Sr5Ge2Si (I4/mcm), Va(Ge)×, 32-atom supercell, referenced to the pure elements | SG4 (remark: doubtful: it includes the strain energy of another functional's geometry) | defect formation energy 1.76 eV
Y2ZrAs3 (I4/mmm), (110) surface, 11.2 Å film | r2SCAN meta-GGA | average DOS within approximately ±0.2 eV of the Fermi level 0.278 states/eV per atom
Ta2VN3 (P-6m2), O(N) (next to 6 Ta), 1 out of 12 | r2SCAN meta-GGA | a 2.889 Å | length of lattice vector c 8.432 Å | mean dopant-site bond length (CN = 6) 2.241 Å | lattice volume change on a per-atom basis 0.234 %
CdSn5Se6 (C2/m), Va(Se)× (site 1 of 2), 36 atoms per supercell | r2SCAN meta-GGA | average outward relaxation of the first-neighbor shell around the defect -0.252 Å | largest host-atom relaxation distance 1.374 Å
Ag6SiSO8 (I41/amd), Cu substituting for Ag (5-fold site), 1 in 12 | MACE-MPA-0 (machine-learned potential) | ΔE_sub -0.19 eV
W3MoCrN5 (P3m1), Sn(Mo), 1 out of 4 | PBEsol+DMFT | largest screened d-shell local moment in the paramagnetic phase 1.189 Bohr magnetons | largest instantaneous d-shell magnetic moment 2.295 Bohr magnetons
GeAsF5 (P1) | SCAN | effective mass of electrons 1.36 m_0
Hf2CoAl3 (P63/mmc) | PBEsol+DMFT | largest screened d-shell local moment in the paramagnetic phase 0.403 Bohr magnetons | largest instantaneous d-shell magnetic moment 1.457 Bohr magnetons
YbCuSb (Cmc21) | DFT (PBEsol) | a 4.455 Å | b 7.724 Å | length of lattice vector c 7.215 Å
(010) Y6BSe3S2 surface (C2/m), thickness t = 5.9 Å | DFT (PBEsol) | WF 2.82 eV
(100) SrAgTeF surface (P4/nmm), thickness t = 4.3 Å | HISS | IP 4.57 eV
NiAu4Cu3Sn4 (Pmmm), Sn(Cu)× (site 3 of 3), 24 atoms per supercell | SG4 | average DOS within approximately ±0.4 eV of the Fermi level 0.382 states/eV per atom
(010) NaAuSe2 surface (P21/c), thickness t = 16.7 Å | DFT (PBEsol) (remark: doubtful: the gap is so narrow that the bands may be crossed or inverted) | calculated direct band gap 0.213 eV
DyAl3, film with its surfaces parallel to the (111) planes, ≈7 Å thick, Dy → Sc substitution at the outermost Dy sites | r2SCAN+SOC | average DOS within approximately ±0.2 eV of the Fermi level 0.767 states/eV per atom | maximum local spin moment 4.565 Bohr magnetons | largest magnitude of the atomic orbital moment μL 0.809 Bohr magnetons
Sc3Pt2Ag3 (P-62m) | r2SCAN meta-GGA | average DOS within approximately ±0.4 eV of the Fermi level 0.565 states/eV per atom | Hill shear modulus 37.68 GPa | VRH-averaged elastic modulus E 101.0 GPa | C11 164.4 GPa | C12 89.99 GPa | C13 83.63 GPa
ordered In0.5Ga0.5P (R-3m) | HISS+SOC | calculated energy band gap 0.88 eV [experiment: In0.5Ga0.5P (phase not stated): band gap 1.86 eV (lattice-matched to GaAs; varies with ordering)]
Na2ZnSn2S6 (Fdd2), Sb substituting for Sn, 1 in 8 | PBEsol+D3(BJ) (remark: doubtful: it includes the strain energy of another functional's geometry) | ΔE_sub 1.32 eV
Ni6CoCu2In6 (R-3) | SOGGA11 | net spin moment 0.15 μ_B/atom
TiTaNb2C3 (R3m), (11-20) surface, 4.7 Å film | HSE03 | average DOS within approximately ±0.2 eV of the Fermi level 0.506 states/eV per atom
(11-20) SrMgAgZn surface (R3m), thickness t = 7.0 Å | WC (remark: doubtful: it includes the strain energy of another functional's geometry) | specific surface energy 0.91 J m⁻²
Be8Se7O (P3m1) | DFT (PBEsol) | harmonic mean of the directional hole effective masses 0.451 m_0 | Hill shear modulus 56.38 GPa | VRH-averaged elastic modulus E 139.0 GPa | Γ-point frequency of the computational cell's topmost phonon branch 610.4 cm^-1 | median of the optical transition energies 6.435 eV | alloy formation enthalpy from the P63mc parent compounds BeO and BeSe 126.3 meV per atom
Rb2MnF5 (P4/mmm) | LDA+U (remark: not the ground state) | net spin moment 0.50 μ_B/atom
(100) BaAgSeF surface (P4/nmm), thickness t = 8.6 Å | DFT-LDA (remark: doubtful: it includes the strain energy of another functional's geometry) | specific surface energy 0.64 J m⁻²
Y3NiGa3Sn2 (P-62m) | HSE03 | calculated energy band gap 0.00 eV